## rhombohedral Bi3Pt3Ba8 (space group R3, no. 146)
r2SCAN+rVV10 results
E_form: -0.93 eV/atom

## monoclinic RhGa3O6 (space group C2/m, no. 12)
r2SCAN results
E_form: -1.77 eV/atom

## HfIr (space group Cmcm), (010) surface
r2SCAN results
E_surf: 1.92 J/m^2

## trigonal Sc2LuP3 (space group P-3m1, no. 164)
r2SCAN results
atomic volume: 19.5 A^3/atom

## monoclinic GaBeAgTe3 (space group Cc, no. 9)
r2SCAN+rVV10 results
atomic volume: 27.3 A^3/atom

## monoclinic Al5Ir3Os5Fe2Ta2ZrHf2 (space group C2, no. 5)
r2SCAN results
incompressibility: 246 GPa

## tetragonal Zr3GeO8 (space group I-42m, no. 121)
r2SCAN, of the electrons alone, at long wavelengths results
optical anisotropy Δn: 0.086
RI: 2.189

## monoclinic Ta2Hf2C3 (space group C2/m, no. 12)
PBEsol results
E_form: -0.84 eV/atom